Calculated properties

PtZn4 [P2_13, no. 198], (100)-oriented surface by r2SCAN → specific surface energy 1.17 J/m^2
Na4CaBi2 [P21/m], (010) surface by r2SCAN+rVV10 → specific surface energy 0.44 J/m^2
MgBeO2 [I-42d, no. 122] by HSE06 → calculated minimum vertical gap between the valence and conduction bands 6.54 eV, density 3.02 g/cm3, signed distance to the hull of all other phases (positive above) 141 meV per atom
Zn2AlHf2N5 [R3m], temperature: 300, grain: 20 by Boltzmann equation in PET-OMat, on a structure that the potential relaxed and DFT didn't → κ_l,avg (grain size 20 nm, 300 K, MLIP-BTE) 4.93 W/m-K